With optB86b-vdW on r2SCAN geometries, we obtain for a Sn dopant on a C site in ZrC (space group #225) (remark: not checked against measurements) a solution energy of Sn relative to bulk Sn and diamond of 5.64 eV.
With PBEsol on rescaled r2SCAN geometries, we obtain for a S interstitial in AuAl2 (space group #225) (most stable site, S takes a site of Au and pushes that atom out, S next to 4 Al, host Au displaced off the lattice sites, S taken from S2 gas) (remark: not checked against measurements; the lowest interstitial has a host atom off its site, which may take a high barrier to reach; in the undisturbed crystal it would dissolve less, bind to vacancies more strongly and perhaps move faster) a dissolution energy neglecting zero-point vibrations of 0.86 eV and a solution energy with zero-point vibrational energy (ZPVE) evaluated at the r2SCAN level of 0.88 eV.
With DD-PBE0 on r2SCAN geometries, we obtain for an excess Ti atom in non-crystalline LaAlO3 (charge +1, Fermi level at mid-gap, mean over cells' lowest sites) (remark: not checked against measurements; a learned potential made the glass; charge or spin leaves the guest in some cells) a solution energy relative to a free Ti atom of -4.69 eV.
Calculations on Os on Si's site in MoSi2 (space group I4/mmm) with RPBE on r2SCAN geometries (remark: not checked against measurements; may not be converged with the cell's size) yield a heat of solution of osmium (references: bulk Os and bulk Si) of 3.77 eV.
Calculations on a Ni dopant on a B site in NbB2 (space group #191) with RPBE on r2SCAN geometries (remark: not checked against measurements) yield a heat of solution of nickel (references: bulk Ni and bulk B) of 0.09 eV.
With HSE06 on r2SCAN geometries, we obtain for an interstitial W atom in a-SiOₓ (x = 1.5) (charge +3, Fermi level at mid-gap, mean over cells' lowest sites) (remark: not checked against measurements; the glass is a bond-switching model; the glass settled further in some cells; charge or spin leaves the guest in some cells) a solution energy relative to a free W atom of 2.08 eV.
Calculations on Fe on C's site in HfC (space group Fm-3m) with PBEsol on r2SCAN geometries (remark: not checked against measurements) yield a solution energy of Fe relative to bulk Fe and diamond of 5.83 eV.
Calculations on a Rh dopant on a Si site in WSi2 (space group #139) with RPBE on r2SCAN geometries (remark: not checked against measurements; may not be converged with the cell's size) yield a heat of solution of rhodium (references: bulk Rh and bulk Si) of 1.91 eV.
With RPBE on r2SCAN geometries, we obtain for an excess B atom in non-crystalline Ta39Al14N47 (relaxed from the largest voids, mean over sites) (remark: not checked against measurements; a learned potential made the glass) a heat of solution relative to bulk B of 0.84 eV.
With optB86b-vdW on r2SCAN geometries, we obtain for a Ga interstitial in WC (space group #187) (remark: not checked against measurements) a heat of solution of Ga from bulk gallium of 8.11 eV.
Calculations on O trapped at a vacancy of N in Ta4N5 (space group I4/m) (the lowest of the inequivalent N sites, O next to 5 Ta and 1 N, including the vacancy's formation, O taken from O2 gas, removed N referred to the pure element) with r2SCAN (remark: not checked against measurements) yield a dissolution energy neglecting zero-point vibrations of -1.46 eV and a ZPE-corrected solution energy of -1.44 eV.
Calculations on one N2 molecule in vitreous Sc2O3 (at one cell's lowest site, centred 1.29 Å from the nearest atom of the undisturbed glass, closest contact N to Sc 2.36 Å) with PBE0-D3(BJ) on r2SCAN+rVV10 geometries (remark: not checked against measurements; a learned potential made the glass; bonds of the glass change; for the intact gas, which may also react with the glass) yield a solution energy (relative to the free gas, negative if bound) of 1.85 eV.
Calculations on an excess Mg atom in non-crystalline TiB2 (relaxed from the largest voids, mean over sites) with RPBE on r2SCAN geometries (remark: not checked against measurements; a learned potential made the glass; the glass settled further at some sites; an estimate, as the glass settled further at some sites) yield a heat of solution relative to bulk Mg of 0.36 eV.
With PBEsol on r2SCAN geometries, we obtain for an In dopant on a C site in MoC (space group #187) (rich limits set by the pure elements or spontaneous vacancies, ignoring other compounds) (remark: not checked against measurements) a solution energy of In under Mo-rich conditions, relative to bulk In of 8.76 eV and a solution energy of In under C-rich conditions, relative to bulk In of 9.21 eV.
With RPBE on rescaled r2SCAN geometries, we obtain for interstitial He in CoAl (space group Pm-3m) (most stable site, He next to 2 Co, He taken from He gas) (remark: not checked against measurements; run without spin, though r2SCAN would give the crystal moments) a dissolution energy neglecting zero-point vibrations of 5.63 eV and a solution energy with zero-point vibrational energy (ZPVE) evaluated at the r2SCAN level of 5.73 eV.
With r2SCAN, we obtain for the V_Al–P complex in Ni2Al3 (space group #164) (the lowest of the inequivalent Al sites, P next to 5 Ni and 6 Al, including the vacancy's formation, P taken from PH3 with release of H2, removed Al referred to the pure element) (remark: not checked against measurements) a dissolution energy neglecting zero-point vibrations of 0.49 eV and a ZPE-corrected solution energy of 0.29 eV.
With PBEsol on r2SCAN geometries, we obtain for a Cd dopant on a vanadium site in V2N (space group #162) (rich limits set by the pure elements or spontaneous vacancies, ignoring other compounds) (remark: not checked against measurements) a solution energy of Cd under V-rich conditions, relative to bulk Cd of 4.38 eV and a solution energy of Cd under N-rich conditions, relative to bulk Cd of 2.70 eV.
Calculations on a Mn dopant on a N site in Ta4N3 (space group #139) (vacancy-ordered rock-salt structure, the lowest of the inequivalent sites) with r2SCAN (remark: not checked against measurements; the ideal crystal is unstable in this method) yield an E_sol(Mn) vs. bulk Mn and N2 of 6.77 eV.
With PBEsol on r2SCAN geometries, we obtain for Ag on Rh's site in RhAl (space group Pm-3m) (rich limits set by the pure elements or spontaneous vacancies, ignoring other compounds) (remark: not checked against measurements) a solution energy of Ag under Rh-rich conditions, relative to bulk Ag of 2.66 eV and a solution energy of Ag under Al-rich conditions, relative to bulk Ag of 0.73 eV.
Calculations on one additional In atom in a densified amorphous SiO2 network (charge 0, mean over cells' lowest sites) with r2SCAN+rVV10 on r2SCAN geometries (remark: not checked against measurements; the glass is a bond-switching model) yield a heat of solution relative to bulk In of 2.31 eV and a solution energy relative to a free In atom of -0.34 eV.
Calculations on P trapped at a vacancy of Ti in TiSi2 (space group Cmcm) (P next to 8 Si, including the vacancy's formation, P taken from P2 gas, removed Ti referred to the pure element) with RPBE on rescaled r2SCAN geometries (remark: not checked against measurements) yield a dissolution energy neglecting zero-point vibrations of 3.37 eV and a solution energy with zero-point vibrational energy (ZPVE) evaluated at the r2SCAN level of 3.40 eV.
Calculations on La on a lattice site in Zr (space group #194) with RPBE on r2SCAN geometries (remark: not checked against measurements) yield a heat of solution of La from bulk lanthanum of 0.77 eV.
Calculations on a Hf dopant on a Ta site in Ta2N (space group #162) with optB86b-vdW on r2SCAN geometries (remark: not checked against measurements) yield a heat of solution of hafnium (references: bulk Hf and bulk Ta) of -0.65 eV.
Calculations on an extra Ti atom in amorphous Si3N4 (charge +1, Fermi level at mid-gap, mean over cells' lowest sites) with r2SCAN (remark: not checked against measurements; a learned potential made the glass; the guest binds to a flaw of the glass in some cells) yield a heat of solution relative to bulk Ti of -0.25 eV and a solution energy relative to a free Ti atom of -4.90 eV.